When the (010) facet of Ag2SnTiS4 (Pmn21) (13.1 Å film) is calculated with r2SCAN+D3(BJ), the surface energy is 0.32 J/m2.
We ran EAM (force field) on the (100) surface of Au4Cu (I4/m) (6.4 Å film) and found that its surface energy is 1.71 J/m2. When Cu0.2Au0.8 (alloy) is measured, the mean surface energy is 1.14 J/m² (1123 K).
When the (11-20) surface of δ-Al3Ni2 (P-3m1) (8.0 Å film) is calculated with HSE06 hybrid DFT (remark: doubtful: it includes the strain energy of another functional's geometry), the surface energy is 1.87 J/m2.
We ran BEEF-vdW on the (10-10) surface of 2H-CuAlO2 (P63/mmc) (7.4 Å film) (remark: doubtful: it includes the strain energy of another functional's geometry) and found that its surface energy is 0.95 J/m2.
When the (11-20) facet of ScZrCu4Ga2 (P-6m2) (6.2 Å film) is calculated with HSE06 hybrid DFT (remark: doubtful: it includes the strain energy of another functional's geometry), the surface energy is 1.72 J/m2.
We ran MS-B86bl on the (11-20) facet of Mg4PtPdGe2 (P-6m2) (8.8 Å film) (remark: doubtful: it includes the strain energy of another functional's geometry) and found that its surface energy is 0.91 J/m2.
We ran r2SCAN+D3(BJ) on the (001) facet of RhNbO4 (P2/c) (7.7 Å film) and found that its surface energy is 1.89 J/m2.
We ran GGA-PBEsol on the (100) surface of BaMgCuAs2 (I-4m2) (6.3 Å film) and found that its surface energy is 0.88 J/m2.